Simulation summary

1. V₅Pd in #65: PET-MAD-S 1.6 (machine-learned potential) formation energy per atom -0.07 eV/atom
2. inverse perovskite Ti₃InN, +2% biaxial strain in the (001) plane, other dimensions held: LDA frequency of the lowest Γ-point optical mode (negative values denote imaginary frequencies) 163.4 cm-1
3. scheelite-type CaMoO₄, +1% uniaxial strain along [001]: GGA-PBEsol frequency of the lowest Γ-point optical mode (negative values denote imaginary frequencies) 102.1 cm-1, ε∞ (isotropic average) 4.056, isotropically averaged refractive index n(λ → ∞) 2.014, extraordinary minus ordinary refractive index 0.012; vs observed: unstrained CaMoO4 (powellite, I41/a): size of the birefringence 0.011 (at 589 nm); unstrained CaMoO4 (powellite, tetragonal, I41/a): refractive index 1.974 (at 589 nm)
4. InSc₂Al₂N₅ in #44: LDA (remark: doubtful: it includes the strain energy of another functional's geometry) formation energy per atom -1.49 eV/atom
5. Ag₂HgSiSTe₃ in #8: PET-OMAD-S (machine-learned potential) formation energy per atom -0.12 eV/atom
6. SrBiBS₄ in #12, -2.4% biaxial strain in the (100) plane: GGA-PBEsol ε(0) 32.5
7. Cs2LiAlCl6 in Fm-3m, at 0.5 GPa: r²SCAN volume per atom 25.3 A^3/atom
8. Hf₂RuCu in #225, +0.8% uniaxial strain along [110]: r2SCAN+SOC volume per atom 16.9 A^3/atom